Computed values

MFM capacitor at V = 0 (film: Pca21 Hf<sub>0.5</sub>Zr<sub>0.5</sub>O<sub>2</sub> (001), both electrodes: TiN (111) with Ti termination), 8 cation planes thick, ordered alloy, rock-salt TiN strained to fit the film, abrupt single-domain model, polarization counted from cubic fluorite, with W in place of all the outermost cations and 1 O added for each outermost cation at its top interface by r2SCAN+rVV10 (remark: not checked against measurements; sensitive to spin; such voltages were far off in lab checks, mostly with the wrong sign) -> built-in voltage V<sub>bi</sub> (top minus bottom electron barrier, D = 0) 1.62 V
shorted parallel-plate capacitor made of (0001)-oriented WZ Al<sub>0.67</sub>Sc<sub>0.33</sub>N and (111)-oriented, titanium-terminated TiN electrodes, 8 cation planes thick, ordered alloy with zigzag chains of the rarer cation, rock-salt TiN strained to fit the film, single domain, with 1/3 F added for each outermost cation at its top interface by LDA on r2SCAN+rVV10 geometries (remark: not checked against measurements; the electrode is strained by up to 5.6%; an interface reacted; a band edge is near the Fermi level in r2SCAN+rVV10, so carriers may spill into the film; such voltages were far off in lab checks, mostly with the wrong sign) -> built-in voltage V<sub>bi</sub> (top minus bottom electron barrier, D = 0) -0.40 V